Computed values

Within optB88-vdW//rev-vdW-DF2, the reaction Ru(chd)(CO)3* → Ru(CO)3* + chd* on Ru(0001) precovered with 7.5 H per nm² (1.59 nm² cell, chd: 1,3-cyclohexadiene) (remark: the same calculation in rev-vdW-DF2 missed its lab check on clean surfaces' barriers; DFT didn't follow the whole path) is found to have an activation energy (E_a) relative to the adsorbed reactant state of 1.55 eV and a TS energy vs. gas-phase reactant of -1.68 eV.
Within optB88-vdW//rev-vdW-DF2, the elementary step SiCl3I* → SiCl3* + I* on the Ru/Si-terminated (110) surface of RuSi in the CsCl structure type (remark: the same calculation in rev-vdW-DF2 missed its lab check) is found to have an activation energy (E_a) relative to the adsorbed reactant state of 0.35 eV and a TS energy vs. gas-phase reactant of -0.44 eV.
Within r2SCAN+rVV10//rev-vdW-DF2, the reaction Al(CH3CH(CH2)CH3)Cl2* → Al(CH3CH(CH2)CH3)Cl* + Cl* on Al-terminated Al3Ta(110) (remark: the same calculation in rev-vdW-DF2 missed its lab check) is found to have an activation energy (E_a) relative to the adsorbed reactant state of 0.60 eV and a TS energy vs. gas-phase reactant of -1.68 eV.
Within r2SCAN+rVV10//rev-vdW-DF2, the reaction TaNF* → TaN* + F* on N-terminated ε-TaN(10-11) (remark: the same calculation in rev-vdW-DF2 missed its lab check) is found to have an activation energy (E_a) relative to the adsorbed reactant state of 1.01 eV.
the breakup of an adsorbed N2 molecule into 2 surface-bound nitrogen atoms on the Si-terminated (011) face of IrSi (unit cell edges b < a < c) was studied in optB88-vdW//rev-vdW-DF2 (remark: the same calculation in rev-vdW-DF2 missed its lab check; a much lower path may exist), where its activation energy (E_a) relative to the adsorbed reactant state equals 3.10 eV and its TS energy vs. gas-phase reactant equals 2.96 eV.
CH3C(CH2)N(ads) → CH3CN(ads) + CH2(ads) on mixed-terminated (Ni/Si) NiSi(111) was studied in RPBE//rev-vdW-DF2 (remark: the surface itself rearranges), where its activation energy (E_a) relative to the adsorbed reactant state equals 1.68 eV.
the decomposition of surface-bound HCN to surface-bound CH and nitrogen adatom on Ir(111) was studied in r2SCAN+rVV10//rev-vdW-DF2 (remark: the same calculation in rev-vdW-DF2 missed its lab check), where its activation energy (E_a) relative to the adsorbed reactant state equals 0.86 eV and its TS energy vs. gas-phase reactant equals -0.80 eV.
the splitting of surface-bound MoO2(NH2)Br into surface-bound MoO2(NH2) and one bromine adatom on the (001) face of beta-Mo2N terminated by molybdenum and nitrogen was studied in RPBE//rev-vdW-DF2 (remark: the top lies below the separated reactants or products), where its activation energy (E_a) relative to the adsorbed reactant state equals 0.27 eV.
Within r2SCAN+rVV10//rev-vdW-DF2, AlI* → Al* + I* on IrAl(110) (Al/Ir termination) (remark: the same calculation in rev-vdW-DF2 missed its lab check) is found to have an activation energy (E_a) relative to the adsorbed reactant state of 0.65 eV and a TS energy vs. gas-phase reactant of -3.34 eV.
Within r2SCAN+rVV10//rev-vdW-DF2, SiH2SiH2* ⟶ 2 SiH2* on tetragonal MoSi2(112) with Si termination (remark: the same calculation in rev-vdW-DF2 missed its lab check) is found to have an activation energy (E_a) relative to the adsorbed reactant state of 0.97 eV.
Within optB88-vdW//rev-vdW-DF2, the surface reaction SiCl2F2* → SiCl2F* + F* on the Si-terminated MnP-type RhSi(011) surface (axes b < a < c) (remark: the same calculation in rev-vdW-DF2 missed its lab check; further bonds break past the saddle) is found to have an activation energy (E_a) relative to the adsorbed reactant state of 0.84 eV and a TS energy vs. gas-phase reactant of 0.36 eV.
Within r2SCAN+rVV10//rev-vdW-DF2, the reaction AlH(N(CH3)3)* → Al(N(CH3)3)* + H* on Al-terminated Al3Ti(110) (remark: the same calculation in rev-vdW-DF2 missed its lab check; the saddle has no imaginary mode on a rigid slab) is found to have an activation energy (E_a) relative to the adsorbed reactant state of 0.58 eV.
Al(CH3)Cl2* dissociation into AlCl2* and CH3* on Rh(211) was studied in optB88-vdW//rev-vdW-DF2 (remark: the same calculation in rev-vdW-DF2 missed its lab check), where its activation energy (E_a) relative to the adsorbed reactant state equals 0.05 eV and its TS energy vs. gas-phase reactant equals -2.62 eV.
the decomposition of surface-bound MoOCl4 to surface-bound MoOCl3 and chlorine adatom on Mo(321) was studied in rev-vdW-DF2 (remark: this method missed its lab check; it probably has a faster way to split; further bonds break past the saddle), where its activation energy (E_a) relative to the adsorbed reactant state equals 0.08 eV and its TS energy vs. gas-phase reactant equals -6.79 eV.
the splitting of surface-bound CCCC into 2 surface-bound C2 fragments on silicon-terminated NiSi2(111) was studied in r2SCAN+rVV10//rev-vdW-DF2 (remark: the same calculation in rev-vdW-DF2 missed its lab check; the surface itself rearranges), where its activation energy (E_a) relative to the adsorbed reactant state equals 0.75 eV.
Within RPBE//rev-vdW-DF2, SiIOH(ads) → OH(ads) + SiI(ads) on Mo3Si(110) with Si termination is found to have an activation energy (E_a) relative to the adsorbed reactant state of 0.42 eV.
the reaction Ti(N(CH3)2)Cl* → TiCl* + N(CH3)2* on Al-terminated γ-TiAl(110) was studied in rev-vdW-DF2 (remark: this method missed its lab check), where its activation energy (E_a) relative to the adsorbed reactant state equals 1.09 eV.
H atom transfer from adsorbed CH3CCHC to the Al-terminated θ-CuAl2(001) surface, leaving CH2CCHC* was studied in RPBE//rev-vdW-DF2 (remark: the surface itself rearranges), where its activation energy (E_a) relative to the adsorbed reactant state equals 1.19 eV.
Within r2SCAN+rVV10//rev-vdW-DF2, dissociation of adsorbed SiHI3 into SiI3* and H* on Si-terminated TaSi2(10-12) (remark: the same calculation in rev-vdW-DF2 missed its lab check) is found to have an activation energy (E_a) relative to the adsorbed reactant state of 0.17 eV and a TS energy vs. gas-phase reactant of -0.47 eV.
Within RPBE//rev-vdW-DF2, the reaction NH2NH* → NH2* + NH* on Cu(111) is found to have an activation energy (E_a) relative to the adsorbed reactant state of 1.00 eV.
Within rev-vdW-DF2, the transfer of one CH3C(CH2)CH3 ligand from adsorbed Sc(CH3C(CH2)CH3)I2 onto the Al/Sc-terminated Al3Sc(111) surface to leave adsorbed ScI2 (remark: this method missed its lab check) is found to have an activation energy (E_a) relative to the adsorbed reactant state of 0.70 eV.
Within RPBE//rev-vdW-DF2, the reaction (EtCp)* → cyclo[C(CHCH3)CHCHCHCH]* + H* on Al-terminated RuAl(100) is found to have an activation energy (E_a) relative to the adsorbed reactant state of 1.28 eV.
the reaction cyclo[CH(Si)CHCHCHCH]* → (Cp)* + Si* on Si-terminated CoSi2(111) was studied in r2SCAN+rVV10//rev-vdW-DF2 (remark: the same calculation in rev-vdW-DF2 missed its lab check), where its activation energy (E_a) relative to the adsorbed reactant state equals 0.83 eV.
Within RPBE//rev-vdW-DF2, the reaction NH* → H* + N* on Co(0001) is found to have an activation energy (E_a) relative to the adsorbed reactant state of 1.30 eV.
Within RPBE//rev-vdW-DF2, Ti(NH3)Br3(ads) → TiBr3(ads) + NH3(ads) on mixed-terminated (N/Ti) TiN(100) is found to have an activation energy (E_a) relative to the adsorbed reactant state of 0.60 eV.
the reaction AlClF* → AlF* + Cl* on Al/Co-terminated CoAl(110) was studied in optB88-vdW//rev-vdW-DF2 (remark: the same calculation in rev-vdW-DF2 missed its lab check), where its activation energy (E_a) relative to the adsorbed reactant state equals 0.20 eV.
*Al(CH2CHCH2)Cl2 → *Al(CH2CHCH2)Cl + *Cl on the Al/Ni-terminated NiAl(110) facet was studied in r2SCAN+rVV10//rev-vdW-DF2 (remark: the same calculation in rev-vdW-DF2 missed its lab check), where its activation energy (E_a) relative to the adsorbed reactant state equals 0.38 eV and its TS energy vs. gas-phase reactant equals -1.70 eV.
Within r2SCAN+rVV10//rev-vdW-DF2, the reaction Ni(CH2CHCH2)(Cp)* → Ni(CH2CHCH)(Cp)* + H* on Ni(111) (remark: the same calculation in rev-vdW-DF2 missed its lab check; the barrier may be too low, as DFT didn't follow the whole path) is found to have an activation energy (E_a) relative to the adsorbed reactant state of 0.51 eV and a TS energy vs. gas-phase reactant of -0.67 eV.
the dissociation of adsorbed CHCHCHC to adsorbed CHCHC and CH on Si-terminated HfSi(210) (lattice constants b < c < a) was studied in r2SCAN+rVV10//rev-vdW-DF2 (remark: the same calculation in rev-vdW-DF2 missed its lab check), where its activation energy (E_a) relative to the adsorbed reactant state equals 1.42 eV.
the reaction Zr(CH3)(Cp)* → Zr(CH3)* + (Cp)* on Si-terminated ZrSi2(021) (axes c < a < b) was studied in r2SCAN+rVV10//rev-vdW-DF2 (remark: the same calculation in rev-vdW-DF2 missed its lab check), where its activation energy (E_a) relative to the adsorbed reactant state equals 2.28 eV.